First-principles data

An In atom (bonded to 6 O; 3.18 Å from the defect) at an O vacancy holding one H (charge -1; as H on metal; the missing O was bonded to 2 Ga; nearest metals Ga at 1.4 Å, Ga at 1.7 Å, Ga at 2.6 Å, In at 2.9 Å and In at 3.5 Å) in amorphous In-Ga oxide (In:Ga = 1:2) was studied in HSE06 on r²SCAN geometries (remark: such values missed their lab check, which had only other elements; a learned potential made the glass; metals trap two of the electrons, and in HSE06 such forms are almost never as stable as charge +1), where its quadrupole coupling constant C_Q of ¹¹⁵In equals 121 MHz. Within r²SCAN molecular dynamics, one impact of a neutral 50 eV Ar atom on initially bare TiN(100), after adding 8.4 Cl per nm² (incident along the normal, aimed at a point 0.1 Å from the highest atom, which is Cl, on a line that passes 0.10 Å from Cl 2.2 Å above the top and 0.10 Å from Ti at the top, slab at 0 K, depths below the host's highest atom, negative above it) (remark: one trajectory, not a mean) is found to have a slab kinetic energy at 228.6 fs of 11.88 eV and a slab kinetic energy at 565.4 fs of 9.25 eV. Within HISS, H_i near the HfO2/InAs(001) interface with In termination (1.3 Å into the InAs from interface 1, the upper cation-terminated (001) face of InAs against HfO2, bonded to 1 O at charge +1, bonded to 1 O at charge -1, Fermi level at the VBM of InAs, against H2 molecules) (remark: one site in one model; not checked against measurements) is found to have an E^f (q = 0) of 1.26 eV. The band of the C-H stretch of CH3 bonded to N (mixed with the antisymmetric C-H stretch of CH3 bonded to N; the higher in wavenumber of 2 such; one mode per cell) at the reacting site after the step La-O-H* + Hf(NMe2)4 → La-O-Hf(NMe2)3* + HNMe2 (earlier: LaCp3 binds at O-H and loses Cp as CpH, then H2O replaces the grafted group's Cp with OH, releasing CpH (twice)) on α-cristobalite SiO2(101) with 4.9 single silanols per nm² (1.6 nm² cell) was studied in r²SCAN+rVV10 (remark: other bonds also changed, which the equation doesn't show; the product may have lower forms), where its average interatomic distance in the bonds that stretch equals 1.101 Å and its bond-projected interatomic force constant in Cartesian coordinates equals 27.5 eV/Å². Hf(MeCp)2Me(OMe) adsorbed on bare β-Mo2N(001) (associative (non-dissociative) adsorption at 0.69 nm⁻²) was studied in vdW-DF2 (remark: partly dissociated, with a bond stretched by over 18%; the surface is metastable, as it has a lower form), where its shortest bond from adsorbate Hf to surface Mo equals 3.02 Å. An In atom (bonded to 5 O; 2.59 Å from the defect) at interstitial H (charge -1; as a hydroxyl; nearest metals Zn at 2.5 Å, Zn at 2.5 Å, In at 2.6 Å, In at 2.9 Å and In at 3.1 Å) in amorphous ternary oxide containing indium and zinc in a mole ratio of 1 to 1 was studied in r2SCAN (remark: such values missed their lab check, which had only other elements; a learned potential made the glass; it may ionize in a larger cell; metals trap two of the electrons, and in HSE06 such forms are almost never as stable as charge +1; includes a lasting rearrangement of the glass), where its quadrupole coupling constant C_Q of ¹¹⁵In equals -216 MHz and its quadrupolar asymmetry parameter η_Q equals 0.29. A free-standing wire, 0.86 nm across and running along [110], of titanium trialuminide [I4/mmm, no. 139] (D0₂₂ structure, 20 atoms per repeat, Al15Ti5) was studied in r2SCAN (remark: magnetic here, unlike the bulk, perhaps spuriously), where its average bond length change upon relaxation from the ideal cut equals -1.5 % and its maximum wire width measured from nucleus to nucleus equals 7.3 Å. The ligand transfer F* + Ga(NMe2)3 → NMe2* + GaF(NMe2)2, which hands NMe2 to a top Li atom (originally bonded to 5 F) on (100) LiF surface (1.18 nm² surface cell) was studied in RPBE//r²SCAN+rVV10 (remark: r2SCAN+rVV10 missed its lab check on barriers; a higher saddle may lie on the way; a lower path may exist; no saddle was found; the product has a lower form), where its maximum energy climb along the path through desorption, from any state to a later one equals 2.74 eV. Within PBEsol ΔSCF on r²SCAN+rVV10 geometries, a C atom (in C4H12N2Sn; bonded to 3 H and N; one of 4 alike) of the adsorbed product of the step O-H* + O-Sn(NMe2)3* → (O)2Sn(NMe2)2* + HNMe2 (earlier: Sn(NMe2)4 binds at O-H and loses NMe2 as HNMe2) on hydroxylated β-Ga2O3(010), with 5.8 terminal OH and 5.8 bridging OH per nm² (coverage 0.73 per nm²) (remark: not checked against measurements; the product may have lower forms) is found to have a ΔBE(C 1s) relative to C bound to 3 H and N in TDMASn vapor of -1.06 eV. Al replacing Si at the NiSi2(111)/TiN(111) coincidence interface (Si-terminated NiSi2, Ti-terminated TiN) (solute coverage 1 atom per 0.88 nm², 7:12 coincidence cell, 10.9° rotation, TiN strained -2.8% and -2.8%) was studied in RPBE (remark: not checked against measurements; an idealized interface, with no sites tried inside the TiN), where its lowest segregation energy, referenced to a substitutional site in bulk NiSi2 (negative values favour segregation) equals 0.12 eV. Within r²SCAN+rVV10 with HSE06 band edges, a tantalum interstitial defect in ordered GeSe0.25S0.75 [P-1, no. 2] (ordered phase of the alloy) (remark: a lower state may be missing; spin-orbit coupling matters here, and is left out; less sure for a partly filled d or f shell) is found to have a charge-state transition level (4+/3+) referenced to the VBM of 0.31 eV and a charge-state transition level (4+/3+) under the CBM of 1.31 eV. an O vacancy near the interface of HfO2 on GaN(0001) (1.9 Å into the amorphous HfO2 from interface 2, the N face, (000-1), of GaN against HfO2, at a site bonded to 2 Hf) was studied in HSE06 (remark: one site in one model; a nearby site is lower; a lower state of another sort isn't counted; includes a wider rearrangement of the stack; not converged with the cell's size; a lower structure may be missing; this method missed its lab check), where its effective Hubbard correlation energy U of the defect at charge +1 equals -0.48 eV. A Zn atom (bonded to 4 O; 3.29 Å from the defect) at an O vacancy with one H 4.0 Å away (charge -1; as H on metal; the missing O was bonded to 4 Zn; the metals nearest to the vacant site are In at 1.9 Å, Zn at 2.0 Å, Zn at 2.0 Å, Zn at 2.0 Å and In at 3.2 Å) in amorphous ternary oxide containing indium and zinc in a mole ratio of 1 to 5 was studied in r2SCAN (remark: not checked against measurements; a learned potential made the glass; it may ionize in a larger cell; metals trap two of the electrons, and in HSE06 such forms are almost never as stable as charge +1; without the cell's charged background, about 0.2 eV higher per unit of positive charge; with the core hole its sign may differ), where its initial-state Zn 1s core-level binding energy shift relative to the Zn average in the defect-free film equals 0.13 eV and its initial-state contribution to the Zn 1s binding energy shift, referenced to the same atom with no defect present equals 0.17 eV. Within PBEsol ΔSCF on HSE06 geometries, an O atom (bonded to 3 Al at 1.75 to 1.99 Å; 1.8 Å into the amorphous Al2O3 from the interface) in a stack of a-HfO2-coated a-Al2O3 (remark: atoms' shifts narrowly missed their lab check; one small model of the interface) is found to have an E_B − ⟨E_B⟩ for O 1s (average taken inside the amorphous Al2O3) of 0.13 eV, an initial-state shift ΔE_B of the O 1s level relative to its mean in the interior of the amorphous Al2O3 of 0.15 eV and a screening contribution to the O 1s binding energy shift relative to the average in the amorphous Al2O3 interior of -0.02 eV. V_Al near the interfaces of SiO2 on polar-terminated Al0.25Ga0.75N (distance into Al0.25Ga0.75N from interface 1 of 5.9 Å, interface 1 being the metal-polar (0001) face of Al0.25Ga0.75N against SiO2, neighbours 4 N) was studied in HSE06 (remark: one site in one model; a metastable level; a broken-symmetry spin state; this method missed its lab check), where its ε(+1/0) − E_VBM, Al0.25Ga0.75N equals 0.55 eV, its trap level (+1/0) below E_C of Al0.25Ga0.75N equals 3.17 eV, its ε(+1/0) − E_VBM, a-SiO2 equals 1.44 eV and its (+1/0) charge transition level below the CBM of amorphous SiO2 equals 6.03 eV. Within r2SCAN, an In atom (bonded to 6 O; 3.83 Å from the defect) at an O vacancy holding one H (charge -1; as H on metal; the missing O was bonded to 1 In and 2 Zn; nearest metals Zn at 1.8 Å, In at 1.9 Å, Zn at 1.9 Å, In at 3.1 Å and Ga at 3.5 Å) in amorphous multicomponent oxide with In, Ga and Zn cations in a mole ratio of 3:1:2 (remark: not checked against measurements; a learned potential made the glass; it may ionize in a larger cell; metals trap two of the electrons, and in HSE06 such forms are almost never as stable as charge +1; without the cell's charged background, about 0.2 eV higher per unit of positive charge; with the core hole its sign may differ) is found to have an initial-state In 1s core-level binding energy shift relative to the In average in the defect-free film of -0.21 eV and an initial-state contribution to the In 1s binding energy shift, referenced to the same atom with no defect present of 0.03 eV. Within DD-PBE0 on HSE06 geometries, titanium on the aluminum site complexed with magnesium on the aluminum site in w-aluminum nitride (charge -1, spin 1/2, about Cs symmetry, nucleus: Mg with 4 N at 2.01 to 2.07 Å, part of the defect, 3.0 Å from the atom with the most spin) is found to have a ²⁵Mg quadrupolar coupling constant C_Q of 6.00 MHz and a site spin magnetisation (Voronoi-cell integration) of 0.003 electrons. adsorbed atomic W on Si-terminated tetragonal-phase WSi2(112) precovered with 14.5 × 10¹⁴ Si atoms/cm² (surface cell area 1.24 nm²) was studied in r²SCAN+rVV10//rev-vdW-DF2 (remark: the same calculation in rev-vdW-DF2 missed its lab check on clean surfaces; an adsorbed state may be short-lived; the search may have missed a lower arrangement of the layer), where its formation energy with respect to W(s) equals 0.66 eV and its coverage-induced change in adsorption energy from the clean surface (positive if weaker) equals -0.86 eV. Within r²SCAN+rVV10 on rev-vdW-DF2 geometries, an ordered monolayer of the alcohol C10H5F17O (R-OH → RO* + H*, R = 1H,1H,2H,2H-perfluorodecyl, H* on a surface anion) on unmodified HfO2(001) in the monoclinic phase (surface density 2.53 molecules per nm², 2 in each cell) (remark: not checked against measurements; the surface may rebuild to a lower form) is found to have an energy change per molecule on reaction of the gas with the uncoated surface (negative if energy is released) of -3.35 eV. Within r²SCAN+rVV10, a substrate-free Hf0.5Zr0.5O2 film with a thickness of 10 cation layers, cut parallel to the (111) plane of the polar Pca21 crystal (adsorbate-free, polar along c, Hf and Zr ordered in alternate layers) (remark: not checked against measurements) is found to have a ⟨M–O⟩ bond length of 2-coordinated O at the positive polar (P⁺) termination of 2.05 Å, an average Bader charge of 2-fold coordinated O on the positive polar surface of -1.31 e, a ⟨M–O⟩ bond length of 3-coordinated O at the positive polar (P⁺) termination of 2.15 Å, an average Bader charge of 3-fold coordinated O on the positive polar surface of -1.34 e, a ⟨M–O⟩ bond length of 4-coordinated O at the positive polar (P⁺) termination of 2.18 Å and an average Bader charge of 4-fold coordinated O on the positive polar surface of -1.35 e. Within r²SCAN+rVV10 on rev-vdW-DF2 geometries, an ordered monolayer of the carboxylic acid C7H5F9O2 (R-COOH → RCOO* + H*, R = 1H,1H,2H,2H-perfluorohexyl, H* on a surface anion) on pristine (10-10) face of GaN (surface density 2.43 molecules per nm², 2 in each cell) (remark: this kind of calculation missed its lab check; such changes were mostly too negative) is found to have a Φ_coated − Φ_uncoated (step in E_vac at zero band bending) of -0.06 eV. a Ga dangling bond (backed by two As and one O) with Ge in place of the Ga near the interface of Al2O3 on cation-terminated In0.5Ga0.5As(001) (in the In0.5Ga0.5As layer, 0.3 Å from its lower cation-terminated (001) boundary with Al2O3 (interface 2)) was studied in TASK (remark: one site in one model; one charge is only metastable; the same calculation in HSE06 missed its lab check), where its ε(0/-1) − E_VBM, In0.5Ga0.5As equals 1.73 eV. An O atom (neighbours Ga at 1.92 Å (which has 4 O), In at 2.21 Å (5 O), In at 2.32 Å (5 O), In at 2.48 Å (6 O); 3.15 Å from the defect) at an O vacancy holding one H (charge +1; as H on metal; the missing O was bonded to 2 In and 2 Ga; nearest metals Ga at 1.9 Å, In at 2.3 Å, Ga at 2.4 Å, In at 2.5 Å and Ga at 3.4 Å) in amorphous ternary oxide containing indium and gallium in a mole ratio of 3 to 1 was studied in r2SCAN (remark: such values missed their lab check; a learned potential made the glass; the structure isn't a minimum in HSE06; includes a lasting rearrangement of the glass), where its ¹⁷O quadrupole coupling constant (C_Q) equals 2.79 MHz and its quadrupolar asymmetry parameter η_Q equals 0.73. A Cl atom (in ClMoO2; bonded to Mo, and to Zn of the surface) of reacted MoO2Cl2 (split into ClMoO2 (on O and Zn) and Cl (on Zn)) on bare wurtzite ZnO(10-10) (coverage 0.75 per nm²) was studied in r²SCAN on r²SCAN+rVV10 geometries (remark: other products may be lower), where its Cl Bader charge (ground state) equals -0.59 e, its Bader charge of Cl with the core hole (hole charge included) equals 0.07 e and its adsorbate's uptake of Bader electrons in response to core ionisation (overstates the charge transfer) equals 0.35. Within r²SCAN+rVV10, a surface N atom (bonded to 5 Ta, and to Hf of the adsorbate; 0.5 Å below the adsorbate-free surface's top heavy atom) beside intact adsorbed HfI4 on uncovered, distorted (100) face of TaN in its cubic phase (surface coverage 0.65 nm⁻²) (remark: the thin slab distorts; the surface is metastable, as it has a lower form) is found to have a length of the shortest nitrogen–tantalum bond of 2.19 Å, a longest N–Ta bond of 2.30 Å and a bond length between surface N and adsorbate Hf of 2.08 Å. Within HSE06 on r²SCAN geometries, an In atom (bonded to 5 O; to 6 O without the defect; 2.78 Å from the defect) at interstitial H (charge -1; as H on metal; nearest metals In at 1.9 Å, In at 2.0 Å, In at 2.8 Å, In at 3.0 Å and In at 3.3 Å) in In2O3 (amorphous) (remark: such values missed their lab check, which had only other elements; a learned potential made the glass; usually not the lowest form at this charge) is found to have a quadrupole coupling constant C_Q of ¹¹⁵In of 353 MHz. A Si dangling bond (backed by two Si and one Ge, a centre of the Pb family) (charge 0; spin moment 1 μB; 0.9 Å into the Si0.5Ge0.5 from the interface; nearest its centre are Si at 0.0 Å, Si at 2.3 Å and Si at 2.3 Å) in a stack of SiO2 on Si0.5Ge0.5(001) strained to Si was studied in PBEsol on HSE06 geometries (remark: atoms' shifts narrowly missed their lab check; one small model of the interface; the alloy is an ordered stand-in), where its defect-induced Si 2p core-level binding-energy shift without final-state effects, for an individual atom 0.0 Å from the defect centre equals 0.02 eV, its average initial-state Si 2p BE shift due to the defect for 2 atoms 2.3 Å from its center equals 0.00 eV, its defect-induced Ge 2p core-level binding-energy shift without final-state effects, for an individual atom 2.4 Å from the defect centre equals -0.03 eV, its defect-induced O 1s core-level binding-energy shift without final-state effects, for an individual atom 3.1 Å from the defect centre equals -0.03 eV, its defect-induced O 1s core-level binding-energy shift without final-state effects, for an individual atom 3.5 Å from the defect centre equals -0.01 eV and its defect-induced O 1s core-level binding-energy shift without final-state effects, for an individual atom 3.7 Å from the defect centre equals 0.00 eV. Within harmonic transition-state theory on rev-vdW-DF2, SiHBr2* → SiBr2* + H* on the Si-terminated Mo5Si3(110) surface (remark: this method missed its lab check on barriers) is found to have a log10 k_f(200 °C) in s⁻¹ of 6.2, a log10 k_f(300 °C) in s⁻¹ of 7.5, a log10 k_f(400 °C) in s⁻¹ of 8.4 and a log10 of the reverse rate coefficient in s⁻¹ per surface site at 300 °C, for unit coverages of the reacting species of 5.9. Within r2SCAN, zirconium on the lanthanum site complexed with fluorine on the oxygen site in hexagonal lanthanum oxide (net charge 0, on the oxygen lattice site with 6 O–La bonds of 2.73 Å) (remark: such values missed their lab check) is found to have an O 1s binding energy shift relative to defect-free bulk in the initial-state approximation (single atom 2.0 Å from the defect centre) of 0.33 eV, an O 1s binding energy shift relative to defect-free bulk in the initial-state approximation (single atom 2.1 Å from the defect centre) of 0.10 eV, an O 1s binding energy shift relative to defect-free bulk in the initial-state approximation (single atom 2.5 Å from the defect centre) of 0.40 eV, an O 1s binding energy shift relative to defect-free bulk in the initial-state approximation (single atom 3.3 Å from the defect centre) of 0.01 eV, an O 1s binding energy shift relative to defect-free bulk in the initial-state approximation (single atom 3.4 Å from the defect centre) of 0.13 eV and an O 1s binding energy shift relative to defect-free bulk in the initial-state approximation (single atom 3.5 Å from the defect centre) of -0.14 eV. CoCp(CO)2 adsorbed on fluorinated monoclinic ZrO2(-111), with 18.0 F per nm² (associative (non-dissociative) adsorption at 0.75 nm⁻²) was studied in rev-vdW-DF2//r²SCAN+rVV10 (remark: not checked against measurements; the surface is metastable, as it has a lower form; a bond of the surface opens), where its energy of adsorption, negative when adsorption is favorable equals -0.70 eV. Within ωB97X-D3(BJ), the transition state of the gas-phase protolysis MoHCp(CO)3 + HCOOH → MoH(HCOO)(CO)3 + CpH (singlet path) is found to have a length of the breaking Mo–C bond of 2.36 Å, an order of the breaking molybdenum-carbon bond from Mayer analysis of 0.99, a length of the breaking H–O bond of 1.31 Å, an order of the breaking hydrogen-oxygen bond from Mayer analysis of 0.37, a r_Mo–O (forming bond) of 2.21 Å and a Mayer's bond order for the nascent molybdenum-oxygen bond of 0.42. Within r²SCAN + a Boltzmann size-effect model, CaAg2 [Imma, no. 74] (no grain boundaries, completely diffuse surface scattering, orientation average) (remark: not checked against measurements; its bulk resistivity comes from a calculation that missed its lab check) is found to have a thin-film resistivity at 295 K and 5 nm thickness of 22.5 uOhm cm, a thin-film resistivity at 295 K and 10 nm thickness of 15.6 uOhm cm, a thin-film resistivity at 295 K and 20 nm thickness of 11.8 uOhm cm and a thin-film resistivity at 295 K and 50 nm thickness of 9.37 uOhm cm.